{"formula": "Ru₂CoNi₂Al₃", "sg": "R3m, no. 160", "case": "(11-20) slab, 10.2 Å slab", "xc": "hybrid DFT (HSE06)", "remark": "doubtful: it includes the strain energy of another functional's geometry", "surface energy σ [J m⁻²]": 2.05}
{"formula": "Mg₂Rh", "sg": "P-62m, no. 189", "case": "(10-10) slab, 19.4 Å slab", "xc": "DFT (r2SCAN)", "surface energy σ [J m⁻²]": 1.23}
{"formula": "AuIn", "sg": "P6₃/mmc, no. 194", "case": "(10-10) slab, 3.7 Å slab", "xc": "DFT (LDA)", "remark": "doubtful: it includes the strain energy of another functional's geometry", "surface energy σ [J m⁻²]": 0.92}
{"formula": "Pd₂AsTe", "sg": "P2₁/c, no. 14", "case": "(010) slab, 9.7 Å slab", "xc": "PET-OMat-S (machine-learned potential)", "surface energy σ [J m⁻²]": 0.59}
{"formula": "Zr₂CoGe", "sg": "P2₁/m, no. 11", "case": "(110) slab, 9.0 Å slab", "xc": "MACE-MPA-0 (machine-learned potential)", "surface energy σ [J m⁻²]": 1.98}
{"formula": "NbCrTe5", "sg": "P21/m", "case": "(001) surface, 20.1 Å film", "xc": "hybrid DFT (HSE06)", "remark": "doubtful: it includes the strain energy of another functional's geometry", "surface energy σ [J m⁻²]": 0.34}
{"formula": "Ti₃MoN₂", "sg": "C2/m, no. 12", "case": "(100) slab, 4.2 Å slab", "xc": "DFT-PBEsol", "surface energy σ [J m⁻²]": 1.82}
{"formula": "Eu₅Pd₂", "sg": "C2/c, no. 15", "case": "(100) slab, 8.2 Å slab", "xc": "DFT-PBEsol", "surface energy σ [J m⁻²]": 0.70}
{"formula": "CaAgGa4", "sg": "C2/m", "case": "(001) surface, 15.5 Å film", "xc": "r2SCAN+D3(BJ)-ATM", "surface energy σ [J m⁻²]": 1.16}
{"formula": "MgY2Sc", "sg": "P4/mmm", "case": "(110) surface, 9.9 Å film", "xc": "DFT (r2SCAN)", "surface energy σ [J m⁻²]": 1.02}
{"formula": "Mn₂Ga₃", "sg": "P4/m, no. 83", "case": "(110) slab, 8.5 Å slab", "xc": "hybrid DFT (HSE06)", "remark": "doubtful: it includes the strain energy of another functional's geometry", "surface energy σ [J m⁻²]": 0.94}
{"formula": "TaTi2C3", "sg": "P-3m1", "case": "(10-10) surface, 10.7 Å film", "xc": "HSEsol", "remark": "doubtful: it includes the strain energy of another functional's geometry", "surface energy σ [J m⁻²]": 4.24}
{"formula": "bismuth cuprate (Bi₂CuO₄)", "sg": "I4/mmm, no. 139", "case": "(100) slab, 3.9 Å slab", "xc": "DFT-PBEsol", "surface energy σ [J m⁻²]": 0.69}
{"formula": "Eu2H3Br", "sg": "P-3m1", "case": "(11-20) surface, 5.9 Å film", "xc": "DFT-PBEsol", "surface energy σ [J m⁻²]": 0.66}
{"formula": "V₃C₂", "sg": "R-3c, no. 167", "case": "(0001) slab, 4.6 Å slab", "xc": "hybrid DFT (HSE06)", "remark": "doubtful: it includes the strain energy of another functional's geometry", "surface energy σ [J m⁻²]": 3.36}
{"formula": "VMo₄Si₃", "sg": "I4/mcm, no. 140", "case": "(101) slab, 8.6 Å slab", "xc": "SevenNet-l3i5 (machine-learned potential)", "surface energy σ [J m⁻²]": 2.27}
{"formula": "RbK2Bi", "sg": "P-6m2", "case": "(11-20) surface, 12.4 Å film", "xc": "DFT-PBEsol", "surface energy σ [J m⁻²]": 0.23}
{"formula": "Fe₂Pt₃", "sg": "Fdd2, no. 43", "case": "(100) slab, 9.2 Å slab", "xc": "DFT-PBEsol", "surface energy σ [J m⁻²]": 1.72}
{"formula": "Cs₂Ga₃", "sg": "I4/mmm, no. 139", "case": "(101) slab, 5.8 Å slab", "xc": "PET-MAD-S 1.6 (machine-learned potential)", "surface energy σ [J m⁻²]": 0.17}
{"formula": "TaNb11", "sg": "Immm", "case": "(001) surface, 9.8 Å film", "xc": "vdW-DF2", "remark": "doubtful: it includes the strain energy of another functional's geometry", "surface energy σ [J m⁻²]": 2.05}
{"formula": "Hf₂ZrNbN₃", "sg": "R3m, no. 160", "case": "(11-20) slab, 6.3 Å slab", "xc": "DFT (LDA)", "remark": "doubtful: it includes the strain energy of another functional's geometry", "surface energy σ [J m⁻²]": 2.70}
{"formula": "Ca₃Pd₄Bi₂", "sg": "C2/m, no. 12", "case": "(110) slab, 8.4 Å slab", "xc": "hybrid DFT (HSE06)", "remark": "doubtful: it includes the strain energy of another functional's geometry", "surface energy σ [J m⁻²]": 0.83}
{"formula": "CdZnS2", "sg": "Cm", "case": "(010) surface, 9.8 Å film", "xc": "DFT (r2SCAN)", "surface energy σ [J m⁻²]": 0.48}
{"formula": "Cu₂GaAsSe₄", "sg": "I-42m, no. 121", "case": "(100) slab, 8.5 Å slab", "xc": "PET-OMat-S (machine-learned potential)", "surface energy σ [J m⁻²]": 0.49}